| crystal | space group | functional | energy of mixing from AlAs and AlP in the F-43m structure [meV/atom] |
|---|---|---|---|
| Al2AsP | P-4m2 | DFT (r2SCAN) | 7.076 |